Y2ScIn2 (space group P4/mbm, tetragonal), (100) surface, 11.7-Å-thick slab / HSE06 hybrid DFT / computed energy band gap: 0.00 eV
ZrTiSe2S2 (space group P2/m, monoclinic) / HSE06+D3(BJ) / computed energy band gap: 0.65 eV
Nb4SnC2S (space group P-6m2, hexagonal), (11-20) surface, 8.1-Å-thick slab / HSE06 hybrid DFT / computed energy band gap: 0.00 eV
Mg2CdY3Cu3 (space group Amm2, orthorhombic) / DFT (PBEsol) / computed energy band gap: 0.00 eV
La3Ni7Cu2 (space group C2/m, monoclinic), (100) surface, 4.1-Å-thick slab / HISS / computed energy band gap: 0.00 eV
Ag2V3S6Se (space group P-62m, hexagonal), (10-10) surface, 14.1-Å-thick slab / HSE06 hybrid DFT / computed energy band gap: 0.00 eV
TlGaSe2 (space group I4/mcm), (100) surface, 15.9 Å film / HSE06 hybrid DFT / computed energy band gap: 1.28 eV; vs measured: bulk TlGaSe2 (monoclinic, C2/c): band gap 1.95 eV (indirect)
ErTiGe, (001)-cut slab, thickness of about 8 Å, with substitution of the outermost Er by Y / HSE06 hybrid DFT / computed energy band gap: 0.00 eV
Sc5Ru4Rh (space group P4/mmm, tetragonal) / HSE06 hybrid DFT / computed energy band gap: 0.00 eV
Nb2Pd (space group Fmmm, orthorhombic), (100) surface, 3.6-Å-thick slab / DFT (PBEsol) / computed energy band gap: 0.00 eV
Mg6Si2SO (space group C2/m, monoclinic) / HSE06 hybrid DFT / computed energy band gap: 0.31 eV
Ti2NbC, (100)-cut slab, slab thickness of about 10 Å, surface indexed in the ordered cell / DFT (PBEsol) / computed energy band gap: 0.00 eV